Q: What does PBEsol give for ordered Ga0.5Al0.5N (space group P3m1)?
A: The ΔE relative to Pmn21 is 2.89 meV atom⁻¹.

Q: What does r2SCAN give for CaMgF4 (space group Cmcm) (remark: doubtful: it includes the strain energy of another functional's geometry)?
A: The ΔE relative to Pmn21 is -18.58 meV atom⁻¹.

Task: estimate the SCAN result for TiVO4 (space group I-4m2) (initially of Imm2 symmetry) (remark: doubtful: it includes the strain energy of another functional's geometry).
Answer: ΔE relative to Pmn21 -37.79 meV atom⁻¹

Task: estimate the vdW-DF-cx result for alpha-SnO.
Answer: ΔE relative to Pmn21 -81.04 meV atom⁻¹

Task: estimate the rSCAN result for Ga2NAs (space group R3m) (remark: doubtful: it includes the strain energy of another functional's geometry).
Answer: ΔE relative to Pmn21 155.8 meV atom⁻¹

Task: estimate the PET-OMat-S (machine-learned potential) result for Zn2SSe (space group R3m).
Answer: ΔE relative to Pmn21 0.36 meV atom⁻¹

Q: What does r2SCAN give for ordered In0.5Al0.5N (space group P3m1) (remark: doubtful: it includes the strain energy of another functional's geometry)?
A: The ΔE relative to Pmn21 is 53.15 meV atom⁻¹.

Task: estimate the PBEsol result for AgGaS2 (space group P-4m2).
Answer: ΔE relative to Pmn21 -65.72 meV atom⁻¹